tetragonal TiZrBa2O6 [P4mm, #99] (at a pressure of 6 GPa) was studied in rigid-ion Morse (force field) (remark: doubtful), where its volume per atom equals 13 Å3/atom. rhombohedral Cd2SeTe [R3m, #160] ((0001) in-plane biaxial strain of +1.5%) was studied in PET-OMat-S+D3(BJ) (machine-learned potential), where its ΔE vs. the undeformed cell equals 3.205 meV/atom and its average in-plane stress (σ_xx + σ_yy)/2 (tensile > 0) equals 1.069 GPa. Within PBE+D3(BJ), monoclinic BiSb3Se4Te2 [Pm, #6] ((001) in-plane biaxial strain of +1.5%) is found to have a largest Se–ligand distance in the first coordination shell of 2.948 angstrom and an out-of-plane strain ε_⊥ for the (001) orientation of -1.683 %. monoclinic GaAlIn4As2Sb4 [Cm, #8] ((010) in-plane biaxial strain of -0.5%) was studied in vdW-DF-cx, where its theoretical electronic band gap equals 0.0 eV. BVSi2 [R3m] was studied in revTPSS, where its DOS near E_F (about ±0.2 eV) equals 0.445 states/eV per atom and its avg. Fermi velocity v_F equals 4.714 10⁵ m/s. Within PBE, half-Heusler CoZrAs is found to have a lowest zone-center optical phonon frequency (negative if imaginary) of 213.8 cm⁻¹. GaAl4PAs4 [R3m] (+1% biaxial strain in the (0001) plane) was studied in r2SCAN, where its lowest zone-center optical phonon frequency (negative if imaginary) equals 53.44 cm⁻¹, its mean clamped-ion dielectric constant equals 8.646 and its long-wavelength index of refraction (isotropic average) equals 2.940. Within PW91, rock-salt GaAs [Fm-3m] is found to have a DOS near E_F (about ±0.2 eV) of 0.547 states/eV per atom and an avg. Fermi velocity v_F of 9.555 10⁵ m/s.